DFT results

Be8PO7 (#8), far pair by PBEsol => M_tot per cell 0.001 Bohr magnetons, highest spin magnetic moment among all atomic sites 0.153 Bohr magnetons
CsClF6 (#148), neutral Li at an interstitial site (Li_{i}), 24-atom cell by PBEsol+D3 => M_tot per cell 1 Bohr magnetons, highest spin magnetic moment among all atomic sites 0.414 Bohr magnetons
ScInGaN3 (scandium indium gallium nitride) (#156), substitutional Zr on the Sc site (ZrSc) (site 2 of 2), 1 in 6 by r²SCAN (remark: doubtful) => M_tot per cell 0.182 Bohr magnetons, highest spin magnetic moment among all atomic sites 0.016 Bohr magnetons
InNiF6 (R-3), Cd substituting for In, 1 in 4 by vdW-DF2 => M_tot per cell 3.001 Bohr magnetons, highest spin magnetic moment among all atomic sites 1.046 Bohr magnetons
CaLa2SnO6 (calcium lanthanum tin oxide) (#148), substitutional Ta on the Sn site (TaSn), 1 in 4 by PBEsol => M_tot per cell 1 Bohr magnetons, highest spin magnetic moment among all atomic sites 0.236 Bohr magnetons
Cs2WO2F4 (#12), substitutional N on the O site (NO), 1 in 8 by r2SCAN+D3(BJ) => M_tot per cell 1 Bohr magnetons, highest spin magnetic moment among all atomic sites 0.658 Bohr magnetons
cubic Hf3N4, neutral N self-interstitial (N_{i}), 28-atom cell by PBEsol => M_tot per cell 1 Bohr magnetons, highest spin magnetic moment among all atomic sites 0.208 Bohr magnetons
KH3Cu2Se2O10 (#12), neutral vacant Cu site (VCu), 36-atom cell by r2SCAN+D3(BJ) => M_tot per cell 1 Bohr magnetons, highest spin magnetic moment among all atomic sites 0.759 Bohr magnetons
Hg2Zn5S6Se (Cm), N substituting for S (site 1 of 6), 16.7% N by r²SCAN (remark: doubtful) => M_tot per cell 0.417 Bohr magnetons, highest spin magnetic moment among all atomic sites 0.125 Bohr magnetons
Hf2CN4 (P-3m1), Bi substituting for Hf, 1 in 8 by PBEsol (remark: doubtful) => M_tot per cell 0.398 Bohr magnetons, highest spin magnetic moment among all atomic sites 0.055 Bohr magnetons
KPbP (P63mc), C substituting for P, 25% C by SCAN => M_tot per cell 0.998 Bohr magnetons, highest spin magnetic moment among all atomic sites 0.259 Bohr magnetons
In3Ga5Se4S4 (#156), substitutional As on the Se site (AsSe) (site 2 of 4), 1 in 12 by rVV10 (remark: doubtful) => M_tot per cell 0.122 Bohr magnetons, highest spin magnetic moment among all atomic sites 0.045 Bohr magnetons
O1-NiO2 (#164), substitutional P on the O site (PO), 1 in 18 by r2SCAN+rVV10 => M_tot per cell 1 Bohr magnetons, highest spin magnetic moment among all atomic sites 0.387 Bohr magnetons
MgBi2O4 (C2/m), As substituting for O (next to 1 Bi and 2 Mg), 1 in 16 by r2SCAN+rVV10 => M_tot per cell 1 Bohr magnetons, highest spin magnetic moment among all atomic sites 0.488 Bohr magnetons
ZrNbO4F (#17), substitutional N on the O site (NO) (next to 1 Nb), 1 in 16 by PBEsol => M_tot per cell 1 Bohr magnetons, highest spin magnetic moment among all atomic sites 0.586 Bohr magnetons
Ca2CoPt3Si4 (calcium cobalt platinum silicide) (#115), neutral Ca self-interstitial (Ca_{i}), 30-atom cell by LDA (remark: doubtful) => M_tot per cell 0.003 Bohr magnetons